trigonal Zn₄SSeTe₂ in #156 by DFT-HSE06 => calculated E_gap 1.45 eV
AlB3P4 in Cm by CHGNet 0.3.0 (machine-learned potential) => mean atomic volume 13.7 Å³/atom
WRu2Cu in Fm-3m by RPA@r2SCAN => enthalpy of formation 0.10 eV atom⁻¹
cubic Ba₂HoSbO₆ in #225, -1.5% equibiaxial strain in (001) by DFT-HSE06 (remark: not the ground state) => magnetic moment 0.40 μB/atom
tetragonal AgCu₂Ga in #123, using the RhCu₂Ga cell parameters by DFT-HSE06 => calculated E_gap 0.00 eV
tetragonal TaNbWRu in #99 by DFT-HSE06 => ΘD (elastic) 373.3 K
rhombohedral Pb₅S₂Se₂Te in #160, +1% axial strain in the [0001] direction by DFT-PBEsol => lowest zone-center optical phonon frequency (negative if imaginary) 30.76 1/cm
tetragonal La₂GeMoO₈ in #82, +2.4% equibiaxial strain in (001) by revM06 => calculated direct band gap 6.124 eV
trigonal CaInVF₆ in #149, -1.5% axial strain in the [0001] direction by r2SCAN+rVV10 => calculated E_gap 0.97 eV
2H-MoTe2 in P63/mmc by optB88-vdW => lowest zone-center optical phonon frequency (negative if imaginary) 20.21 1/cm
tetragonal ordered AgSi₀.₅Sn₀.₅ in #123, using the Ag₂GaSn cell parameters by DFT-PBEsol (remark: doubtful) => ⟨vF⟩ 10.16 10⁵ m/s
Re2SSeTe2 in P3m1 by rVV10 (remark: doubtful) => magnetic moment 0.04 μB/atom
cubic BaSrCaMoO₆ in #216 by PET-MAD-S 1.6 (machine-learned potential) (remark: without LO-TO splitting) => highest optical phonon frequency at Γ 824 1/cm
tetragonal W₂TaB₂ in #127 by DFT-PBEsol => enthalpy of formation -0.41 eV atom⁻¹
D022 NbAl₃ in #139 by DFT-PBEsol => mean atomic volume 15.7 Å³/atom
Ag2O3 in Fdd2, +1.5% uniaxial strain along [001] by DD-RSH-CAM+SOC => calculated E_gap 2.28 eV
monoclinic LiCuGa₂Se₂S₂ in #5, (010) biaxial strain, ε∥ = +2.4%, ε⊥ = 0 by DD-RSH-CAM => calculated E_gap 2.96 eV
zinc-blende Si₀.₅Ge₀.₅ in #216, (111) biaxial strain, ε∥ = +1.5%, ε⊥ = 0 by DFT-r2SCAN => strain energy 6.107 meV per atom, mean in-plane stress σ∥ (positive = tensile) 3.087 GPa
tetragonal ordered CaS₀.₈Se₀.₂ in #139 by SG4 => directionally averaged hole effective mass (harmonic mean) 0.455 m_0
BaAu2GaGe in I-4m2, -2.25% biaxial strain in the (110) plane by DFT-HSE06 => mean atomic volume 23.0 Å³/atom
Co2FeSi in Fm-3m, +0.75% biaxial strain in the (001) plane by DFT-r2SCAN => mean atomic volume 11.1 Å³/atom
BiAsTe3 in P21/m by DFT-PBEsol => conduction-band effective mass 0.16 m_0
orthorhombic Be₂Cd₂SeTe₃ in #38 by TASK => calculated E_gap 2.31 eV
rhombohedral NiSiO₃ in #148, -2.25% axial strain in the [0001] direction by MACE-MPA-0 (machine-learned potential) => strain energy 4.574 meV per atom, uniaxial stress σ (positive in tension) -7.151 GPa